{"compound": "S at the Σ9 (221)[1-10] symmetric tilt grain boundary in fcc Ir", "system": "1.13 solute atoms per nm²", "method": "r²SCAN", "remark": "this method missed its lab check", "segregation energy from its most stable site in bulk Ir (negative if bound) (most stable site) [eV]": -1.55}